Simulation summary

PBEsol run on Cs2Zn3Zr2S8 (space group P-1) (remark: doubtful) finished: hole mass (harmonic mean over directions) = 0.631 m_e
MS2 run on Rb2CaMgF6 (space group Fm-3m) (remark: doubtful) finished: hole mass (harmonic mean over directions) = 3.015 m_e
TASK run on Ge2AlTaO6 (space group Pmm2) (remark: doubtful) finished: hole mass (harmonic mean over directions) = 0.740 m_e
r2SCAN run on Ba3Ca2SnS6 (space group C2) (remark: doubtful) finished: hole mass (harmonic mean over directions) = 1.129 m_e
r2SCAN run on BaTiWO6 (space group P312) finished: hole mass (harmonic mean over directions) = 1.097 m_e
r2SCAN run on NaBaBi (space group F-43m) (remark: doubtful) finished: hole mass (harmonic mean over directions) = 1.019 m_e
mBJ run on AgBiOSe (space group P4/nmm) finished: hole mass (harmonic mean over directions) = 0.559 m_e
LDA run on Zn2GeSiN4 (space group I-4) (remark: doubtful) finished: hole mass (harmonic mean over directions) = 0.736 m_e
LDA run on ordered GaP0.2Sb0.8 (space group I-4) finished: hole mass (harmonic mean over directions) = 0.066 m_e
PBEsol run on InAlBP3 (space group Cm) finished: hole mass (harmonic mean over directions) = 0.275 m_e, shear modulus (Hill average) = 53.89 GPa, Young's modulus (Hill average) = 135.9 GPa, Poisson's ratio (Hill average) = 0.261, Vickers hardness (empirical estimate) = 8.137 GPa
r²SCAN+D3(BJ)-ATM run on BaCu2TiO3Se (space group P1) finished: hole mass (harmonic mean over directions) = 3.537 m_e
LDA run on KCa2TaO5 (space group Immm) (remark: doubtful) finished: hole mass (harmonic mean over directions) = 1.808 m_e
SOGGA11 run on ZrSiC2 (space group P3m1) finished: hole mass (harmonic mean over directions) = 0.284 m_e, shear modulus (Hill average) = 51.42 GPa, Young's modulus (Hill average) = 140.0 GPa, elastic constant C11 = 274.6 GPa, elastic constant C12 = 104.6 GPa
r2SCAN run on Bi2In2SO5 (space group P1) finished: hole mass (harmonic mean over directions) = 1.129 m_e, highest zone-centre vibration of the computed cell = 561.8 cm⁻¹, energy of mixing from BiInO3 and BiInS3 in the R-3 structure = 50.62 meV/atom
v2-sregTM run on YGe2NbO8 (space group I-4m2) finished: hole mass (harmonic mean over directions) = 2.627 m_e
PBEsol run on NaCd2GaSe4 (space group I-42m) finished: hole mass (harmonic mean over directions) = 0.287 m_e, shear modulus (Hill average) = 12.26 GPa, Young's modulus (Hill average) = 33.53 GPa, elastic constant C11 = 61.25 GPa, elastic constant C12 = 38.11 GPa, elastic constant C13 = 37.63 GPa